First-principles data

formula & symmetry & theory & result \\
\hline
NiAs-type MnSe & P6$_3$/mmc & r2SCAN & largest atomic magnetic moment 4.33 Bohr magnetons; magnetisation μ$_{0M}$ 0.00 T; lowest energy among non-FM spin configurations, referenced to FM -178.7 meV per magnetic atom \\
CaRb$_2$Cl$_4$ & I4/mmm & r2SCAN+rVV10 & magnetic moment 0.0 μB/atom \\
Heusler Zn$_2$AuAg & - & r2SCAN & mass density 11.65 g/cc; formation energy ΔE$_{cp}$ relative to the most competing phases -4 meV/atom; cohesive energy E$_c$ 2.45 eV/atom; DOS at E$_F$ 0.23 per eV per atom \\
WC-type ZrSe & - & r2SCAN+rVV10 & shear modulus μ 80 GPa; elastic modulus (E) 199 GPa \\
zinc-blende InSb & F-43m & r2SCAN & magnetic moment 0.0 μB/atom \\
BaSiN$_2$ & Cmce & r2SCAN & mass density 5.27 g/cc; formation energy ΔE$_{cp}$ relative to the most competing phases -133 meV/atom; cohesive energy E$_c$ 5.44 eV/atom \\
InAlO3 & P63/mmc & the RPA on the volume (on r2SCAN's orbitals) & RPA equilibrium volume 10.92 Å³ per atom \\
Al$_8$Fe$_4$Ca & I4/mmm & r2SCAN & mass density 4.14 g/cc; formation energy ΔE$_{cp}$ relative to the most competing phases -25 meV/atom; cohesive energy E$_c$ 4.11 eV/atom; DOS at E$_F$ 0.46 per eV per atom \\